| Compound | Space group | Case | Method | Remark | Result |
|---|---|---|---|---|---|
| Ba3P2 | P-3m1, #164 | - | BEEF-vdW | without LO-TO splitting | highest zone-center phonon frequency 189 cm⁻¹ |
| ordered Ba0.5Sr0.5CdZn | P-3m1, #164 | constrained to the BaSrAg2Zn2 lattice | LDA | - | calculated band gap 0.00 eV |
| Ti3TaNb2W3Al3 | Imm2, #44 | - | HSE06 | - | volume 16.3 Å³ per atom |
| Ti2Pt2GaSb | I-42d, #122 | - | r²SCAN | - | hole mass (harmonic mean over directions) 0.776 m_e |
| YAl3Hf2N4 | Cm, #8 | - | PET-OMAD-S (machine-learned potential) | doubtful: it includes the strain energy of another functional's geometry | formation energy -1.15 eV per atom |
| V2Ag3Au5 | Amm2, #38 | - | PBEsol | - | spin polarisation near the Fermi level 10.98 % |
| Co5As | Cmmm | - | HSE06 | doubtful: the cell isn't fully relaxed | density of states within about 0.2 eV of the Fermi level 0.377 states/eV per atom; spin polarisation near the Fermi level -47.09 %; largest spin moment on one atom 2.133 μB |
| ordered ZnSe0.5Te0.5 | R3m, #160 | ε_biax = +3% in the (0001) plane, all other strains zero | r²SCAN | - | energy relative to the unstrained cell 17.16 meV/atom; mean in-plane stress, positive in tension 3.506 GPa |
| MgZn2O3 | I-4m2, #119 | (001) in-plane biaxial strain of -1% | LDA | - | volume 11.4 Å³ per atom |
| Sr3Sc2O5S | P4/mmm, #123 | (001) in-plane biaxial strain of +2.25% | HSE06 | - | calculated band gap 4.54 eV |
| Rb2ThPbSeS3 | Pm | - | HSE06 | - | bulk modulus 36 GPa |
| ordered LiIn0.5Ga0.5S2 | I-4, #82 | at a pressure of 8 GPa | PBEsol | - | lowest optical phonon at the zone centre (negative if imaginary) 73.27 cm⁻¹; mean electronic relative permittivity 5.365; long-wavelength refractive index (mean over directions) 2.316; birefringence (extraordinary less ordinary index) 0.042 |
| CsBrF2 | R-3m | +0.75% biaxial strain in the (0001) plane | r²SCAN | - | lattice constant a 5.742 Å; lattice constant c 10.04 Å; density 4.358 g/cm³; mean distance to the nearest neighbour 2.240 Å; shortest distance from Br to its first shell of neighbours 1.969 Å; longest distance from Br to its first shell of neighbours 1.969 Å |
| KTl2TaSe4 | I-42m | - | r²SCAN | - | mean electron effective mass 1.11 electron masses |
| HfSnSe4 | Cmmm | - | r²SCAN+rVV10 | - | density of states within about 0.2 eV of the Fermi level 0.139 states/eV per atom |
| LiMgBN2 | I-4m2 | - | PBEsol | - | volume 12.6 Å³ per atom |